First-principles data

## WIrO4 (space group Pmmm)
GGA-PBE results
unit cell dimension a: 3.024 Å
b lattice parameter: 6.690 Å
lattice constant c: 6.725 Å
crystallographic density Dx: 10.74 g/cm3
avg. NN distance rNN: 1.986 Å
shortest W–neighbor distance in the first coordination shell: 1.949 Å